First-principles data

According to GGA-PBEsol, LaAlGa2 (P-3m1) has a lowest optical-branch frequency at the BZ center (negative for an imaginary mode) of 29.52 cm^-1.
According to r²SCAN, Li2AcAlSe3S (Cm) has a lowest optical-branch frequency at the BZ center (negative for an imaginary mode) of 76.07 cm^-1, an average ε∞ of 5.423 and a long-wavelength refractive index n∞ averaged over polarisation directions of 2.329.
At the EAM (force field) level, Ta2W5 (R-3m) shows a lowest optical-branch frequency at the BZ center (negative for an imaginary mode) of 117.4 cm^-1.
According to PET-MAD-S 1.6+D3(BJ) (machine-learned potential), Lu2YAlO6 (R-3) has a lowest optical-branch frequency at the BZ center (negative for an imaginary mode) of 123.7 cm^-1, an average lattice thermal conductivity at 300 K of 8.358 W m⁻¹ K⁻¹, a κL perpendicular to c at 300 K of 9.284 W m⁻¹ K⁻¹, a c-axis phonon thermal conductivity κph at T = 300 K of 6.505 W m⁻¹ K⁻¹ and a mean phonon thermal conductivity κph at 300 K, excluding phonon-isotope scattering of 8.360 W m⁻¹ K⁻¹.
According to HSE06, In2Ga2AlAs5 (I-4m2) (+1.6% biaxial strain in the (001) plane, other dimensions held) has a lowest optical-branch frequency at the BZ center (negative for an imaginary mode) of 51.44 cm^-1.
According to vdW-DF2, Rh2ZnIn (P4/mmm) has a lowest optical-branch frequency at the BZ center (negative for an imaginary mode) of 94.12 cm^-1.
At the PET-OMAD-S (machine-learned potential) level, InGa3PSb3 (P3m1) (same cell size and shape as InGa3PAs3) shows a lowest optical-branch frequency at the BZ center (negative for an imaginary mode) of -26.91 cm^-1.
At the GGA-PBEsol level, HfPdCuSi2 (I-4m2) shows a lowest optical-branch frequency at the BZ center (negative for an imaginary mode) of 105.9 cm^-1, a ρab (phonon-limited, 300 K) of 16.04 μΩ cm, a phonon-limited resistivity along the c axis at 300 K of 15.46 μΩ cm, a λe-ph of 0.268 and a conduction-electron mean free path at 300 K of 10.47 nm.
According to PET-OMat-S (machine-learned potential), NaNiO2 (P21/c) has a lowest optical-branch frequency at the BZ center (negative for an imaginary mode) of 145.2 cm^-1.
At the GGA-PBEsol level, PbCd2S3 (Imm2) (+3% uniaxial strain parallel to [001]) shows a lowest optical-branch frequency at the BZ center (negative for an imaginary mode) of 24.99 cm^-1, an average ε∞ of 6.585 and a long-wavelength refractive index n∞ averaged over polarisation directions of 2.566.
At the GGA-PBEsol level, PbSiGe2 (C2/m) (+3% [010] uniaxial strain, lateral dimensions fixed) shows a lowest optical-branch frequency at the BZ center (negative for an imaginary mode) of 31.26 cm^-1.
According to PET-MAD-S 1.6 (machine-learned potential), Mg3WN3 (Cmcm) has a lowest optical-branch frequency at the BZ center (negative for an imaginary mode) of 119.4 cm^-1.
According to r²SCAN, YScAu2Ge2 (P3m1) (+0.8% biaxial strain in the (0001) plane) has a lowest optical-branch frequency at the BZ center (negative for an imaginary mode) of 67.89 cm^-1.
At the GGA-PBEsol level, B33 NiTi (-0.5% biaxial strain parallel to (001)) shows a lowest optical-branch frequency at the BZ center (negative for an imaginary mode) of 156.3 cm^-1.
At the r²SCAN level, chalcostibite CuSbS2 (-0.8% uniaxial strain parallel to [010]) shows a lowest optical-branch frequency at the BZ center (negative for an imaginary mode) of 35.76 cm^-1.
At the GGA-PBEsol level, InGa6As7 (R3m) shows a lowest optical-branch frequency at the BZ center (negative for an imaginary mode) of 31.09 cm^-1, an average lattice thermal conductivity at 300 K of 17.85 W m⁻¹ K⁻¹, a κL perpendicular to c at 300 K of 19.76 W m⁻¹ K⁻¹, a c-axis phonon thermal conductivity κph at T = 300 K of 14.04 W m⁻¹ K⁻¹ and a mean phonon thermal conductivity κph at 300 K, excluding phonon-isotope scattering of 18.07 W m⁻¹ K⁻¹.
At the r²SCAN level, V3Cr5 (P4/mmm) shows a lowest optical-branch frequency at the BZ center (negative for an imaginary mode) of 80.80 cm^-1.
At the GGA-PBEsol level, NiSiO3 (R-3) (same cell size and shape as NiGeO3) shows a lowest optical-branch frequency at the BZ center (negative for an imaginary mode) of 161.4 cm^-1.
At the PBEsol+SOC level, Ca2GeTe2F2 (P-4m2) shows a lowest optical-branch frequency at the BZ center (negative for an imaginary mode) of 33.02 cm^-1.
According to GGA-PBEsol, Mo6GeSi (Pm-3) has a lowest optical-branch frequency at the BZ center (negative for an imaginary mode) of 142.1 cm^-1, a λe-ph of 0.431 and a conduction-electron mean free path at 300 K of 7.119 nm.
According to r²SCAN, SnGe5C2 (Cmm2) (at 8 GPa) (remark: doubtful: the cell's symmetry or starting geometry may have kept it from a lower structure) has a lowest optical-branch frequency at the BZ center (negative for an imaginary mode) of 22.60 cm^-1.
At the LDA level, GeAs (I4mm) shows a lowest optical-branch frequency at the BZ center (negative for an imaginary mode) of 162.8 cm^-1.
At the GGA-PBEsol level, TaRh2 (Cmcm) (-3.6% biaxial strain parallel to (010)) shows a lowest optical-branch frequency at the BZ center (negative for an imaginary mode) of 94.68 cm^-1.
According to GGA-PBEsol, YLuBiO2 (I4mm) has a lowest optical-branch frequency at the BZ center (negative for an imaginary mode) of 55.82 cm^-1.